According to HSE, the Hᵢ× defect in Hg₆SeTe₅ [Pm] (pure-element reservoirs, 24-atom supercell) (remark: doubtful: it includes the strain energy of another functional's geometry) has a formation energy of 1.2 eV.
According to GGA-PBEsol, Na₄In₃RhSe₈ (sodium indium rhodium selenide) [R3̄m] (remark: doubtful) has a mean electronic relative permittivity of 8.636 and a long-wavelength refractive index (mean over directions) of 2.939.
According to PET-MAD-S 1.6 (machine-learned potential), Zn₃Cd₅S₃Se₅ [P3m1] has a formation energy of -0.8 eV per atom.
According to r²SCAN, Bi substituting for Se in Sc4SeTe5 [C2/m] (1 in 4) has a density of states within about 0.4 eV of the Fermi level of 0.216 states/eV per atom.